DFT results

Q: What does r2SCAN on r2SCAN+rVV10 geometries give for an N atom (bonded to H and 2 C, and to Hf of the surface) of intact adsorbed HNEtMe on a-HfO₂ with OH coverage of 6.7 nm⁻² (adsorbed at an areal density of 0.84/nm²) (remark: one small patch, and a learned potential made the glass)?
A: The ground-state QTAIM charge of N is -1.18 e, the QTAIM charge of N in the presence of the core hole, including the hole's charge is -1.18 e and the gain in QTAIM electron population of the adsorbate due to the core hole (exaggerates the charge transfer) is 0.15.

Task: estimate the DFT-r2SCAN result for a defect pair of hydrogen in an interstitial position and yttrium at the aluminum position in AlN (charge +1, atom: N with 1 H at 1.02 Å, 3 Al at 1.95 to 1.98 Å and 1 Y at 2.21 Å, 1.0 Å from the defect).
Answer: N Bader charge q (ground state) -2.06 e and Δq_Bader(N) relative to the pristine bulk 0.34 e

Q: What does DFT-r2SCAN give for Be on B's site next to interstitial H in BN [F-43m] (charge 0, atom: N with 3 B at 1.53 to 1.54 Å and 1 Be at 1.56 Å, 1.6 Å from the defect)?
A: The N Bader charge q (ground state) is -2.26 e and the Δq_Bader(N) relative to the pristine bulk is -0.07 e.

Q: What does DFT-r2SCAN give for the V_Si–N complex in VSi₂ [#180] (N coordinated by 1 Si and 3 V)?
A: The q_Bader(N) is -1.65 e and the V_Bader(N) is 11.2 Å^3.

Q: What does DFT-r2SCAN give for an additional N atom in a-W₂C (in one cell, at the highest saddle of the easiest endless path, with nearby atoms W 2.04, W 2.05, W 2.07, W 2.32, W 2.37, W 2.56 Å away) (remark: a learned potential made the glass)?
A: The Bader atomic charge q(N) is -1.44 e, the rough estimate of the partial volume of nitrogen is 5.8 Å^3 and the displacement of the most displaced host atom (C) is 0.67 angstrom.

Task: estimate the r2SCAN on r2SCAN+rVV10 geometries result for an N atom (bonded to 2 C and Hf, and to Ta of the surface; N-C 1.47 Å, N-Hf 2.12 Å, N-surface Ta 2.35 Å) of intact adsorbed Hf(NMe2)4 on TaN(100) (cubic, clean, distorted) (adsorbed at an areal density of 0.65/nm²) (remark: the thin slab distorts; the surface is metastable, as it has a lower form; the hole is probably overscreened in this small cell).
Answer: QTAIM charge of N in the presence of the core hole, including the hole's charge -1.21 e and gain in QTAIM electron population of the adsorbate due to the core hole (exaggerates the charge transfer) 0.59

Q: What does r2SCAN on r2SCAN+rVV10 geometries give for an N atom (bonded to 2 C and Zr, and to Si of the surface; one of 2 alike) of intact adsorbed Zr(NEtMe)4 on clean (010)-oriented NiSi surface (Pnma convention, b shorter than a and c) (adsorbed at an areal density of 0.44/nm²) (remark: the thin slab distorts; the surface is metastable, as it has a lower form; partly dissociated, with a bond stretched by over 18%)?
A: The ground-state QTAIM charge of N is -1.52 e, the QTAIM charge of N in the presence of the core hole, including the hole's charge is -1.34 e, the gain in QTAIM electron population of the adsorbate due to the core hole (exaggerates the charge transfer) is 0.46 and the spread of initial-state N 1s binding-energy shifts over like sites (maximum minus minimum) is 0.15 eV.

Q: What does r2SCAN on r2SCAN+rVV10 geometries give for an N atom (in C6H18N3Zr; bonded to 2 C and Zr; one of 2 alike) of reacted Zr(NMe2)4 (split into C6H18FN3Zr (with F from the slab, on O and Si) and C2H6N (on Si)) on fluorine-terminated (101) surface of α-cristobalite SiO₂ with 4.9 F atoms/nm² (adsorbed at an areal density of 0.61/nm²) (remark: other products may be lower)?
A: The ground-state QTAIM charge of N is -1.29 e, the QTAIM charge of N in the presence of the core hole, including the hole's charge is -1.21 e, the gain in QTAIM electron population of the adsorbate due to the core hole (exaggerates the charge transfer) is 0.12 and the spread of initial-state N 1s binding-energy shifts over like sites (maximum minus minimum) is 0.21 eV.

Q: What does r2SCAN on r2SCAN+rVV10 geometries give for an N atom (bonded to N and O) of intact adsorbed N2O on clean GaN(10-10) (adsorbed at an areal density of 1.01/nm²) (remark: less sure, as electrons probably drifted into a level that the hole pulls down)?
A: The QTAIM charge of N in the presence of the core hole, including the hole's charge is -0.16 e and the gain in QTAIM electron population of the adsorbate due to the core hole (exaggerates the charge transfer) is 0.52.

Q: What does r2SCAN on r2SCAN+rVV10 geometries give for an N atom (bonded to 2 H and C, and to La of the surface; donating 2 H bonds to O) of intact adsorbed aniline on hydroxylated hexagonal La2O3(0001), with 10.0 OH per nm² (coverage 0.83 per nm²) (remark: one of several forms of this termination; the surface is metastable, as it has a lower form; a bond of the surface opens; a little less sure, as it converged slowly)?
A: The QTAIM charge of N in the presence of the core hole, including the hole's charge is -1.34 e and the gain in QTAIM electron population of the adsorbate due to the core hole (exaggerates the charge transfer) is 0.16.

Q: What does r2SCAN on r2SCAN+rVV10 geometries give for an N atom (in C12H33N4Zr; bonded to 2 C and Zr; one of 2 alike) of reacted Zr(NEtMe)4 (turned into C12H33N4Zr (with H from the slab, on Ga and O)) on a-InGaZnO₄ with OH coverage of 6.9 nm⁻² (adsorbed at an areal density of 0.43/nm²) (remark: one small patch, and a learned potential made the glass; the surface is metastable, as it has a lower form; other products may be lower)?
A: The ground-state QTAIM charge of N is -1.27 e, the QTAIM charge of N in the presence of the core hole, including the hole's charge is -1.20 e, the gain in QTAIM electron population of the adsorbate due to the core hole (exaggerates the charge transfer) is 0.18 and the spread of initial-state N 1s binding-energy shifts over like sites (maximum minus minimum) is 0.12 eV.

Task: estimate the r2SCAN on r2SCAN+rVV10 geometries result for an N atom (in C5H16NSi, which has no bond to the surface; bonded to H, 2 C and Si; donating an H bond to S) of reacted SiMe3(NMe2) (turned into C5H16NSi (with H from the slab, with no bond to the surface)) on zinc-blende ZnS(110), with one H2S for each top Zn, a third of them split into SH and H (coverage 0.82 per nm²) (remark: the surface is metastable, as it has a lower form; other products may be lower).
Answer: ground-state QTAIM charge of N -1.41 e, QTAIM charge of N in the presence of the core hole, including the hole's charge -1.31 e and gain in QTAIM electron population of the adsorbate due to the core hole (exaggerates the charge transfer) 0.19

Task: estimate the r2SCAN on r2SCAN+rVV10 geometries result for an N atom (in C2H5N; bonded to 2 C, and to 2 Rh of the surface) of the adsorbed product of the step NMe2* → MeN=CH2* + H* (earlier: NMe2 is adsorbed alone) on clean Rh(111) (adsorbed at an areal density of 1.01/nm²) (remark: the product may have lower forms).
Answer: ground-state QTAIM charge of N -1.06 e, QTAIM charge of N in the presence of the core hole, including the hole's charge -1.11 e and gain in QTAIM electron population of the adsorbate due to the core hole (exaggerates the charge transfer) 0.85

Task: estimate the r2SCAN on r2SCAN+rVV10 geometries result for a surface N atom (bonded to H and Si, and to Si of the adsorbate; accepting an H bond from N, donating an H bond to N; level with the adsorbate-free surface's top heavy atom) beside the adsorbed product of the step N-SiH2(NHtBu)* + NH2 → N-SiH(NH2)(NHtBu)* + H (earlier: SiH2(NHtBu)2 binds at N-H and loses NHtBu as tBuNH2) on β-Si3N4(0001) with 6.0 NH2 and 6.0 NH per nm² (coverage 0.67 per nm²) (remark: the product may have lower forms).
Answer: ground-state QTAIM charge of N -2.02 e and QTAIM charge of N in the presence of the core hole, including the hole's charge -1.59 e

Q: What does DFT-r2SCAN give for a defect pair of an oxygen-on-nitrogen antisite and aluminum at the silicon position in Si₂N₂O [#36] (charge 0, atom: N with 2 Si at 1.69 Å and 1 Al at 1.80 Å, 1.8 Å from the defect)?
A: The N Bader charge q (ground state) is -2.31 e and the Δq_Bader(N) relative to the pristine bulk is 0.00 e.

Q: What does DFT-r2SCAN give for nitrogen in an interstitial position in Ni₂Al₃ [#164] (other low-lying N configuration, 4 Al nearest neighbours, Ni atoms displaced from ideal positions, 1.32 Å to nearest ideal Ni site)?
A: The q_Bader(N) is -2.35 e and the V_Bader(N) is 16.2 Å^3.

Task: estimate the r2SCAN on r2SCAN+rVV10 geometries result for an N atom (in H3N2; bonded to H and N, and to 2 Cu of the surface) of the adsorbed product of the step N2H4 → NHNH2* + H* (N2H4 dissociates at a bond to H) on clean Cu(111) (adsorbed at an areal density of 1.14/nm²) (remark: the product may have lower forms).
Answer: ground-state QTAIM charge of N -0.83 e, QTAIM charge of N in the presence of the core hole, including the hole's charge -0.85 e and gain in QTAIM electron population of the adsorbate due to the core hole (exaggerates the charge transfer) 0.57

Task: estimate the r2SCAN on r2SCAN+rVV10 geometries result for an N atom (in C8H25N4Zr; bonded to 2 C and Zr; one of 3 alike) of reacted Zr(NMe2)4 (turned into C8H25N4Zr (with H from the slab, on O)) on Si₀.₅Ge₀.₅(100) with Si–OH and Ge–H on every dimer, alternating sides along the dimer row (adsorbed at an areal density of 0.82/nm²) (remark: one random arrangement of the alloy; other products may be lower).
Answer: ground-state QTAIM charge of N -1.33 e, QTAIM charge of N in the presence of the core hole, including the hole's charge -1.22 e, gain in QTAIM electron population of the adsorbate due to the core hole (exaggerates the charge transfer) 0.14 and spread of initial-state N 1s binding-energy shifts over like sites (maximum minus minimum) 0.52 eV

Q: What does r2SCAN on r2SCAN+rVV10 geometries give for an N atom (bonded to 2 C and Zr, and to Ir of the surface; one of 2 alike) of intact adsorbed Zr(NEtMe)4 on clean Ir(111) (adsorbed at an areal density of 0.63/nm²)?
A: The ground-state QTAIM charge of N is -1.13 e, the QTAIM charge of N in the presence of the core hole, including the hole's charge is -1.15 e, the gain in QTAIM electron population of the adsorbate due to the core hole (exaggerates the charge transfer) is 0.66 and the spread of initial-state N 1s binding-energy shifts over like sites (maximum minus minimum) is 0.06 eV.

Task: estimate the r2SCAN on r2SCAN+rVV10 geometries result for an N atom (in C2H5N; bonded to 2 C, and to 3 Ta of the surface) of reacted SiMe2(NMe2)2 (split into C4H12NSi (on Ta), C2H5N (on Ta) and H (on Ta)) on clean Ta(110) (adsorbed at an areal density of 0.81/nm²) (remark: other products may be lower).
Answer: ground-state QTAIM charge of N -1.32 e, QTAIM charge of N in the presence of the core hole, including the hole's charge -1.24 e and gain in QTAIM electron population of the adsorbate due to the core hole (exaggerates the charge transfer) 0.62

Task: estimate the r2SCAN on r2SCAN+rVV10 geometries result for an N atom (bonded to H, C and N) of intact adsorbed benzotriazole on clean Co(0001) (adsorbed at an areal density of 1.19/nm²).
Answer: ground-state QTAIM charge of N -0.91 e, QTAIM charge of N in the presence of the core hole, including the hole's charge -1.01 e and gain in QTAIM electron population of the adsorbate due to the core hole (exaggerates the charge transfer) 0.87

Q: What does r2SCAN on r2SCAN+rVV10 geometries give for an N atom (in C4H11NSi; bonded to 2 C and Si, and to Mo of the surface) of reacted SiH3(NEt2) (split into C4H11NSi (on Mo) and 2 × H (on Mo)) on bare Mo(110) (coverage 0.89 per nm²) (remark: other products may be lower)?
A: The ground-state QTAIM charge of N is -1.46 e, the QTAIM charge of N in the presence of the core hole, including the hole's charge is -1.32 e and the gain in QTAIM electron population of the adsorbate due to the core hole (exaggerates the charge transfer) is 0.68.

Q: What does r2SCAN on r2SCAN+rVV10 geometries give for an N atom (bonded to 2 N, and to Zr of the surface) of intact adsorbed benzotriazole on bare (-111) surface of monoclinic ZrO₂ (adsorbed at an areal density of 0.75/nm²) (remark: less sure, as electrons probably drifted into a level that the hole pulls down)?
A: The QTAIM charge of N in the presence of the core hole, including the hole's charge is -0.41 e and the gain in QTAIM electron population of the adsorbate due to the core hole (exaggerates the charge transfer) is 0.20.

Q: What does r2SCAN on r2SCAN+rVV10 geometries give for an N atom (bonded to 2 H and N) of intact adsorbed N2H4 on clean Ge(100)-p(2×2) with buckled dimers (adsorbed at an areal density of 0.78/nm²)?
A: The ground-state QTAIM charge of N is -0.73 e.

Q: What does r2SCAN on r2SCAN+rVV10 geometries give for a surface N atom (bonded to 3 Ti, and to Mg of the adsorbate; level with the adsorbate-free surface's top heavy atom) beside the adsorbed product of the step N-H* + MgCp2 → N-Mg(C5H5)* + CpH on TiN(111) with a full NH adlayer extending the nitrogen sublattice (adsorbed at an areal density of 1.08/nm²) (remark: an idealized termination; the product may have lower forms)?
A: The ground-state QTAIM charge of N is -1.57 e and the QTAIM charge of N in the presence of the core hole, including the hole's charge is -1.37 e.